crystal; system; method; remark; gas-phase electronic part of the Gibbs energy barrier at 25 °C [kJ/mol]; continuum solvation part of the Gibbs energy barrier at 25 °C [kJ/mol]; zero-point part of the Gibbs energy barrier at 25 °C [kJ/mol]; thermal enthalpy part of the Gibbs energy barrier at 25 °C [kJ/mol]; entropic (-TΔS) part of the Gibbs energy barrier at 25 °C [kJ/mol]
wet-etch step in which HF and H3O⁺ in water jointly break the Al-O bond of the Al2O3 cluster model AlF2(H2O)-OAl(OH)2(H2O); 3 further explicit waters, etchant at 1 mol/L, its parts already together, a path on which the metal first binds the new group; ωB97M-V/SMD//B3LYP-D4; "this method missed its lab check; the metal has fewer neighbors than in many solids, so may react far more easily than its film; the metal may hold too few waters; ωB97M-V's barriers on metals are below measured ones; forms with a further bridge, which can be much lower, were left out"; 126.8; -79.3; -2.7; -1.1; -0.9